Computed values

formula  space group  case  theory  remark  largest site magnetic moment with the two halves moved rigidly far apart [μB]
rhodium metal (Rh)  Fm-3m  cleavage fracture on a (111) plane decorated with Sc_Rh substitutional defects, 4.0 Sc atoms/nm² (1 per 4 primitive surface cells), charge-neutral supercell, cleaved between atomic layers 2.19 Å apart  r2SCAN  r2SCAN probably overstates the clean faces' magnetism  0.42